1. MgTiNi$_{2}$Sb$_{2}$ in I$\bar{4}$2d: r2SCAN isochoric specific heat at 298 K 0.319 J/(g K)
2. TbIr3B2 in P6/mmm: r2SCAN resistivity at 300 K 47.0 μΩ cm
3. Ca$_{2}$PdGe$_{3}$ in P6/mmm: r2SCAN electron phonon coupling lambda 0.28, three lowest branches share of lambda 16 %, superconducting temperature 0.00 K, superconducting temperature anisotropic 0.00 K, Sommerfeld coefficient with phonon enhancement 3.9 mJ/(K² mol of formula units), states of both spins at Fermi level 0.21 per eV per atom
4. VO$_{2}$ in Pnma: r²SCAN+U highest phonon frequency 931 cm-1, mean phonon frequency 412 cm-1, Debye temperature of the mean phonon frequency 791 K, widest phonon gap 89 cm-1, zero point energy 76.7 meV/atom, isochoric specific heat at 298 K 0.644 J/(g K) [experiment: VO2 (phase not stated): Debye temperature 750 K (150 to 300 K, calorimetric, heat capacity)]